Calculated properties

Compound; Symmetry; System; Theory; Remark; Result
Pb3Sn3Se2Te4; Cm; Sb substituting for Pb (site 3 of 3), 1 in 9; HSE; doubtful: the k-points may have missed a band edge, or a crossing of bands; "calculated widest gap near the Fermi level 0.391 eV; calculated gap between filled and empty levels 0.000 eV"
CsScS₂(112̄0) surface; R3m, No. 160; 13.4 Å thick layer; PET-OMat-S (machine-learned potential); -; surface energy 0.3 J/m2